## CuMgCrTe₃ (space group R3m, No. 160)
r2SCAN+rVV10 results
remark: the magnetic order is undecided
magnetic moment per atom: 0.5 Bohr magnetons per atom

## V₆Mo₁₃N₂₀ (space group P-31m, No. 162)
r²SCAN results
bulk modulus B: 351 GPa